Computed values

DFT (PBE) gives the (100) Ge1 Ni2 Si1 surface (P2_1, No. 4) (film 4.7 angstroms in thickness) a mean nearest-neighbour (NN) spacing of 2.356 Å, a distance between the top and bottom atomic planes of the slab of 3.273 Å and a shortest interatomic distance d_min of 2.289 Å.

DFT (PBE) gives the (11-20) C1 N2 Nb2 W1 surface (P3m1, No. 156) (film 4.4 angstroms in thickness) a mean nearest-neighbour (NN) spacing of 2.092 Å, a distance between the top and bottom atomic planes of the slab of 2.862 Å and a shortest interatomic distance d_min of 2.025 Å.

DFT (PBEsol) predicts that a sheet of Pt4S4Te3Se has a mean nearest-neighbour (NN) spacing of 2.484 Å, a separation of the outermost nuclei along the surface normal of 2.664 Å, a unit-cell edge length a of 7.432 Å, an average distance d_avg from Se to the 3 nearest atoms of 2.464 Å and an average distance d_avg from Te to the 3 nearest atoms of 2.603 Å.

DFT (PBE) gives the (001) B20 OsSi surface (film 12.0 angstroms in thickness) a mean nearest-neighbour (NN) spacing of 2.384 Å, a distance between the top and bottom atomic planes of the slab of 10.82 Å and a shortest interatomic distance d_min of 2.315 Å.

DFT (PBE) predicts that the (11-20) Al1 As1 In1 P1 surface (R3m, No. 160) (film 6.2 angstroms in thickness) has a mean nearest-neighbour (NN) spacing of 2.453 Å, a distance between the top and bottom atomic planes of the slab of 4.884 Å and a shortest interatomic distance d_min of 2.361 Å.

DFT (PBE) gives the (010) B27 TiSi surface (film 9.1 angstroms in thickness) a mean nearest-neighbour (NN) spacing of 2.461 Å, a distance between the top and bottom atomic planes of the slab of 7.505 Å and a shortest interatomic distance d_min of 2.383 Å.

DFT (PBEsol) gives the (100) I1 Mg1 Sc1 Se2 surface (I-4m2, No. 119) (film 8.5 angstroms in thickness) a mean nearest-neighbour (NN) spacing of 2.635 Å, a distance between the top and bottom atomic planes of the slab of 6.874 Å and a shortest interatomic distance d_min of 2.447 Å.

DFT (PBE) gives the (11-20) surface of PbSb2O6-type SrSb2O6 (P-31m) (10.7 Å film) a mean nearest-neighbour (NN) spacing of 2.040 Å, a distance between the top and bottom atomic planes of the slab of 10.12 Å and a shortest interatomic distance d_min of 1.867 Å.